Simulation summary

At the PBE level, LuYTa2O8 [P2] shows a density of 8.322 g/cm³, a mean distance to the nearest neighbour of 1.988 Å, a lattice constant a of 5.120 Å, a lattice constant b of 5.572 Å, a lattice constant c of 5.301 Å and a β of the conventional cell of 95.94 °.

According to r2SCAN, ordered Zr₀.₅Ti₀.₅N [#123] has a density of 6.333 g/cm³, a mean distance to the nearest neighbour of 2.214 Å, a lattice constant a of 3.145 Å, a lattice constant c of 4.429 Å and a shortest distance from Ti to another atom of 2.214 Å.

In the lab, NiSi2 (Fm-3m) shows a density of 4.803 g/cm³ (cubic) and a = 5.406 Å (cubic). According to PBE, NiSi2 [Fm-3m] has a density of 4.706 g/cm³, a mean distance to the nearest neighbour of 2.361 Å, a lattice constant a of 5.453 Å and a mean distance from the Ni site to its 8 nearest neighbours of 2.361 Å.

According to PBEsol, nickel germanide (NiGe) [#221] has a density of 8.669 g/cm³, a mean distance to the nearest neighbour of 2.537 Å, a lattice constant a of 2.930 Å and a mean distance from the Ge site to its 8 nearest neighbours of 2.537 Å.

At the r2SCAN+D3(BJ) level, rhenium sulfide selenide (ReSeS) [#164] shows a density of 8.555 g/cm³, a mean distance to the nearest neighbour of 2.448 Å, a lattice constant a of 3.299 Å, a lattice constant c of 24.48 Å and a mean distance from the Re site to its 6 nearest neighbours of 2.450 Å.

According to PBEsol, MoTiN₂ [#123] has a density of 7.434 g/cm³, a mean distance to the nearest neighbour of 2.124 Å, a lattice constant a of 3.003 Å, a lattice constant c of 4.256 Å and a mean distance from the Ti site to its 6 nearest neighbours of 2.125 Å.

As measured, NiS (P63/mmc) has a density of 5.5 g/cm³ (NiAs type) and a = 3.44, c = 5.34 Å (NiAs type, composition may deviate from nominal). According to PBE, α-nickel(II) sulfide (initialized in the P63/mmc phase) has a density of 5.631 g/cm³, a mean distance to the nearest neighbour of 2.378 Å, a lattice constant a of 3.451 Å, a lattice constant c of 5.190 Å and a shortest distance from Ni to another atom of 2.378 Å.

At the r2SCAN level, CaMgNH [#5] shows a density of 2.510 g/cm³, a mean distance to the nearest neighbour of 2.180 Å, a lattice constant a of 10.19 Å, a lattice constant b of 6.432 Å, a lattice constant c of 6.411 Å and a β of the conventional cell of 90.60 °.

According to PBEsol, PbSrHfTiO₆ [#25] has a density of 7.790 g/cm³, a mean distance to the nearest neighbour of 2.055 Å, a lattice constant a of 5.616 Å, a lattice constant b of 5.639 Å, a lattice constant c of 4.154 Å and a mean distance from the Pb site to its 12 nearest neighbours of 2.892 Å.

At the PBEsol level, BAl₂Sb₃ [#156] shows a density of 4.668 g/cm³, a mean distance to the nearest neighbour of 2.474 Å, a lattice constant a of 4.131 Å, a lattice constant c of 10.35 Å and a mean distance from the Sb site to its first shell of neighbours of 2.538 Å.

At the PBE level, lead bromide iodide (PbIBr) [#129] shows a density of 6.009 g/cm³, a mean distance to the nearest neighbour of 3.316 Å, a lattice constant a of 5.461 Å, a lattice constant c of 7.672 Å and a mean distance from the I site to its 4 nearest neighbours of 3.405 Å.

In the lab, InAs (F-43m) shows a density of 5.68 g/cm³ (300 K). According to r2SCAN, indium arsenide (InAs) [#123] has a density of 6.674 g/cm³, a mean distance to the nearest neighbour of 2.850 Å, a lattice constant a of 2.878 Å, a lattice constant c of 5.701 Å and a mean distance from the As site to its 6 nearest neighbours of 2.869 Å.